Calculated properties

DFT-r2SCAN gives indium phosphide (space group P63mc) (wurtzite structure, in tension along [2-1-10], other stresses relaxed) a transverse strain ε⊥ orthogonal to [0001] and the load under an applied tensile strain of 1% of -0.4 %, a transverse strain ε⊥ orthogonal to [0001] and the load under an applied tensile strain of 2.5% of -0.9 %, a transverse strain ε⊥ orthogonal to [0001] and the load under an applied tensile strain of 5% of -1.9 %, a transverse strain ε⊥ orthogonal to [0001] and the load under an applied tensile strain of 7.5% of -2.9 %, a transverse strain ε⊥ orthogonal to [0001] and the load under an applied tensile strain of 10% of -4.0 % and a transverse strain ε⊥ orthogonal to [0001] and the load under an applied tensile strain of 12.5% of -5.0 %.

DFT-r2SCAN gives an ordered substitutional alloy with Si occupying 1/16 of the Ru sites in ruthenium (space group P63/mmc) (neutral Ru15Si cell of symmetry P-6m2, in tension along [0001], other stresses relaxed) (remark: run without spin, though a magnetic state lies lower at the highest stress) a transverse strain along [2-1-10] at 1% tensile strain of -0.3 %, a transverse strain along [2-1-10] at 2.5% tensile strain of -0.6 %, a transverse strain along [2-1-10] at 5% tensile strain of -1.1 %, a transverse strain along [2-1-10] at 7.5% tensile strain of -1.6 %, a transverse strain along [2-1-10] at 8.8% tensile strain of -1.8 % and a transverse strain along [2-1-10] at 10% tensile strain of -2.0 %.

DFT-r2SCAN gives copper (space group Fm-3m) (in tension along [211], other stresses relaxed) (remark: past the first instability in r2SCAN) a transverse strain along [01-1] at 10% tensile strain of -2.8 %, a transverse strain along [01-1] at 12.5% tensile strain of -3.0 %, a transverse strain along [01-1] at 15% tensile strain of -3.2 %, a transverse strain along [01-1] at 17.5% tensile strain of -3.4 %, a transverse strain along [01-1] at 20% tensile strain of -3.5 % and a transverse strain along [01-1] at 22.5% tensile strain of -3.6 %.

DFT-r2SCAN predicts that an ordered substitutional alloy with Re occupying 1/16 of the W sites in tungsten (space group Im-3m) (neutral W15Re cell of symmetry Pm-3m, in tension along [100], other stresses relaxed) has a transverse strain along [010] at 13.6% tensile strain of -4.0 %, a transverse strain along [010] at 15% tensile strain of -4.5 % and a transverse strain along [010] at 17.5% tensile strain of -5.5 %.

DFT-r2SCAN predicts that zirconium nitride (space group Fm-3m) (in tension along [221], other stresses relaxed) has a transverse strain along [1-10] at 15% tensile strain of -3.7 %, a transverse strain along [1-10] at 17.5% tensile strain of -4.0 %, a transverse strain along [1-10] at 20% tensile strain of -4.3 %, a transverse strain along [1-10] at 22.5% tensile strain of -4.6 %, a transverse strain along [1-10] at 25% tensile strain of -4.7 % and a transverse strain along [1-10] at 27.5% tensile strain of -4.6 %.

DFT-r2SCAN predicts that IrAl3 (space group P63/mmc) (Na3As-type structure, in tension along [2-1-10], other stresses relaxed) has a transverse strain ε⊥ orthogonal to [0001] and the load under an applied tensile strain of 1% of -0.7 % and a transverse strain ε⊥ orthogonal to [0001] and the load under an applied tensile strain of 2.5% of -1.5 %.

DFT-r2SCAN predicts that platinum dialuminide (space group Fm-3m) (fluorite-type structure, under a constant hydrostatic pressure of 8 GPa, in tension along [111], other stresses relaxed, stress and strain counted from the hydrostatic state) (remark: past the first instability in r2SCAN) has a transverse strain ε⊥ orthogonal to [1-10] and the load under an applied tensile strain of 37.5% of -11.2 %.

DFT-r2SCAN gives SiO2 (space group P41212) (α-cristobalite structure, in tension along [100], other stresses relaxed) a transverse strain along [010] at 1% tensile strain of 0.0 %, a transverse strain along [010] at 2.5% tensile strain of -0.1 %, a transverse strain along [010] at 5% tensile strain of -0.1 %, a transverse strain along [010] at 6.2% tensile strain of -0.1 %, a transverse strain along [010] at 6.9% tensile strain of -0.1 % and a transverse strain along [010] at 7.5% tensile strain of -0.1 %.